Task: estimate the GGA-PBEsol result for Mg2Cd2S3Se in Pmm2 (remark: doubtful).
Answer: hole effective mass (harmonic mean over directions) 0.444 m₀

Task: estimate the GGA-PBEsol result for RbInBiH in P3m1 (on the lattice of RbGaBiH).
Answer: hole effective mass (harmonic mean over directions) 0.068 m₀, isotropic shear modulus μ (Hill approximation) 14.48 GPa, modulus of elasticity (Hill average) 37.80 GPa, C11 74.76 GPa and C12 32.37 GPa

Task: estimate the GGA-PBEsol result for HP2-SiS2 in P21/c (remark: doubtful).
Answer: hole effective mass (harmonic mean over directions) 1.402 m₀

Task: estimate the r2SCAN meta-GGA result for Pb7S5Se2 in C2/m (remark: doubtful).
Answer: hole effective mass (harmonic mean over directions) 0.148 m₀